DFT results

Within HLE17, Na9AsTe3 (space group Pm-3m) is found to have a me* of 0.26 m₀. Within TASK, C6H8P2 (space group P21/c, monoclinic) is found to have a me* of 0.50 m₀. Within LDA, Ag2 Cd1 Se4 Si1 (space group Pmn21, orthorhombic) (remark: doubtful: the gap is so narrow that the bands may be inverted) is found to have a me* of 0.06 m₀. C28H12F4N4O2S2 (space group P-1, triclinic) was studied in r²SCAN+D3(BJ) (remark: doubtful), where its me* equals 1.86 m₀. Ba3 O2 P2 Se6 (space group P-3m1, trigonal) (on the lattice of Ba3P2O2S6) was studied in r2SCAN, where its me* equals 0.35 m₀. 2H-YCuO2 (space group P63/mmc, hexagonal) (-3% biaxial strain in the (0001) plane) was studied in vdW-DF-cx, where its me* equals 0.67 m₀. Br1 C1 N1 (space group R3m, rhombohedral) was studied in LDA, where its me* equals 0.95 m₀. Within BLYP, vacancy-ordered double perovskite Rb2SnCl6 is found to have a me* of 0.63 m₀. Within r²SCAN+D3(BJ), C20H14N4 (space group P-1, triclinic) (remark: doubtful) is found to have a me* of 2.62 m₀. lead mercury sulfide (PbHg2S3) (space group P3m1, trigonal) was studied in PBEsol, where its me* equals 0.15 m₀. RbHg2GaTe4 (space group I222) (on the lattice of RbHg2InTe4) was studied in LDA, where its me* equals 0.18 m₀. Within LDA, B1 Te1 (space group Fmm2, orthorhombic) (+1.12% shear strain between [010] and [100]) is found to have a me* of 0.37 m₀. H4 Si1 (space group I-43m, cubic) (-1.6% biaxial strain in the (111) plane) was studied in r²SCAN+rVV10 (remark: doubtful), where its me* equals 0.81 m₀. baddeleyite-type ScOF was studied in PBEsol, where its me* equals 2.39 m₀. Within r2SCAN, C2 Cu1 N3 (space group Pnma, orthorhombic) (+2% biaxial strain in the (001) plane) is found to have a me* of 0.58 m₀. Within LAK, As2 S2 Se1 (space group R3m, rhombohedral) (-0.5% biaxial strain in the (0001) plane) is found to have a me* of 0.20 m₀. Within HSE06, Mg2ZnBN3 (space group P63/mmc) (-0.75% biaxial strain in the (0001) plane) is found to have a me* of 0.29 m₀. Within r2SCAN, scheelite LuNbO4 (space group I41/a, tetragonal) (remark: doubtful) is found to have a me* of 2.32 m₀. Within PBEsol, ordered MgZr0.5Ti0.5O3 (space group R3, rhombohedral) (+2.4% biaxial strain in the (11-20) plane, other dimensions held) (remark: doubtful) is found to have a me* of 3.54 m₀. Within rVV10, C3H3N7S3 (space group P-1, triclinic) (at 3 GPa) (remark: doubtful: the cell isn't fully relaxed) is found to have a me* of 0.85 m₀. aluminum gold oxide (Al3AuO6) (space group P-1, triclinic) (at 2 GPa) was studied in SCAN+rVV10, where its me* equals 2.32 m₀. Within HSE06, BaSrCa2Bi2O (space group I4mm) is found to have a me* of 0.20 m₀. tin oxide (SnO2) (space group P6222, hexagonal) was studied in mBJ, where its me* equals 0.43 m₀. When SnO2 (P42/mnm) is measured, the electron mass is 0.3 m_e (density-of-states). Within HSE06, SrLu2HfO6 (space group R-3) (-1% biaxial strain in the (0001) plane) is found to have a me* of 0.44 m₀. ordered Rb0.4Na0.6Br (space group C2/m, monoclinic) was studied in r2SCAN, where its me* equals 0.37 m₀. gold aluminum titanium selenide (AuAlTiSe4) (space group I-4, tetragonal) was studied in LDA, where its me* equals 0.87 m₀. β-Si3N4 (-2.4% uniaxial strain along [0001]) was studied in GFN1-xTB (tight binding), where its me* equals 1.18 m₀. In experiments on Si3N4 (amorphous), the electron mass is 0.5 m_e (film, approximate value). Within r2SCAN, lead tin telluride (Pb3SnTe4) (space group C2/m, monoclinic) (-0.5% biaxial strain in the (001) plane) (remark: doubtful) is found to have a me* of 0.15 m₀. ordered Al0.75In0.25PS3Se (space group P1, triclinic) was studied in PBEsol, where its me* equals 0.74 m₀. Within rev-vdW-DF2, cubic perovskite LaGaO3 is found to have a me* of 0.65 m₀. Within HSE06+D3, In2Ga2SSe3 (space group Pm) (-1.2% biaxial strain in the (001) plane) is found to have a me* of 0.20 m₀. Within PBEsol, akimotoite (MgSiO3) (-4.5% uniaxial strain along [1-100], other dimensions held) is found to have a me* of 0.41 m₀.